Formula & Symmetry & Case & Functional & Lowest optical phonon at the zone centre (negative if imaginary) [cm⁻¹] & Mean electronic relative permittivity & Long-wavelength refractive index (mean over directions) & Birefringence (extraordinary less ordinary index) \\
\hline
Mg4 O8 Si1 Sn1 & P3m1 & +0.5% uniaxial strain along [0001] & GGA-PBEsol & 96.12 & 3.248 & 1.802 & 0.067 \\